DFT results

1. L12 Pd3Fe in Pm-3m, (111) surface, 4.4 Å film: DFT (PBEsol) net spin moment 1.02 Bohr magnetons per atom
2. CdFeBr4 in C2/m, sheet, 2 layers: HSE06 hybrid DFT net spin moment 0.67 Bohr magnetons per atom
3. 2H-barium cobaltite: LAK net spin moment 0.20 Bohr magnetons per atom
4. Ni, (111) film, about 14 Å thick, with Pd for the outermost Ni: DFT (PBEsol) net spin moment 0.50 Bohr magnetons per atom